* In3Al3As4Sb2 in Cm: r²SCAN-L computed band gap 0.27 eV
* TbTlS2 in R-3m: HSE computed band gap 2.00 eV
* Y2CrMoCSi2 in Cm: HSE12+SOC computed band gap 0.00 eV
* CoPtNi2Si4 in I4mm, +1.2% (001) biaxial strain: HISS computed band gap 0.00 eV
* C23H11F5O2S2 in P-1: DD-r²SCANH computed band gap 3.00 eV
* CsRbHgTe in P-43m: GW (G₀W₀@r²SCAN) computed band gap 2.98 eV
* Ag3VSe4 in P-43m: PBE0 computed band gap 2.30 eV
* BaMnFeP2O8 in R3: PBEsol+DMFT (remark: not the ground state) computed band gap 5.04 eV
* LaCuCoP2 in I-4m2: mBEEF (remark: doubtful: it relaxed to a cell whose proportions differ from the given one's by over 8%) computed band gap 0.00 eV
* MgSiB4 in P6/mmm, in the MgAlB4 lattice: WC computed band gap 0.00 eV
* InAl4P4N in Imm2: SOGGA11 computed band gap 0.83 eV
* W2Ir3Co3 in Pm: r²SCAN computed band gap 0.00 eV
* ScInS2 in P6_3/mmc, +0.5% (10-10) biaxial strain: DFT-LDA computed band gap 0.42 eV
* Pd3Pt2Ni3 in R3m, at a pressure of 4 GPa: r²SCAN computed band gap 0.00 eV
* B11 TiAu in P4/nmm, +1.6% [001] uniaxial strain, lateral dimensions fixed: HSE computed band gap 0.00 eV
* RhNiPt2Al4 in Imm2, under uniaxial strain of -0.8% in the [010] direction: HSE computed band gap 0.00 eV